Calculated properties

amorphous InGaZnO4 (cooled at 3 K/ps), Zn atom (neighbours O at 1.95, 2.00 and 2.05 Å; H at 1.75 Å; nearest metal Ga at 2.94 Å; 1.75 Å from the defect) at an O vacancy holding one H (charge +1; as H on metal; the missing O was bonded to 3 In and 1 Zn; nearest metals Zn at 2.0 Å, In at 2.0 Å, In at 2.7 Å, In at 3.1 Å and Ga at 3.3 Å) by r²SCAN (remark: such values missed their lab check; a learned potential made the glass) => quadrupole coupling C_Q of ⁶⁷Zn 23.1 MHz, field-gradient asymmetry η 0.58